Calculations on the band of the antisymmetric C-H stretch of CH3 bonded to Si (6 modes per cell) at the reacting site after the step Hf-O-H* + SiMe3(NMe2) → Hf-O-SiMe3* + HNMe2 (earlier: HfCl4 binds at O-H and loses Cl as HCl, then H2O replaces the grafted group's Cl with OH, releasing HCl (three times)) on α-cristobalite SiO₂(101) surface with 4.9 single silanol groups per nm² (1.6 nm² surface cell) with rev-vdW-DF2 (remark: another conformer than in r2SCAN+rVV10; the product may have lower forms) yield a bond length averaged over the stretching bonds of 1.103 Å.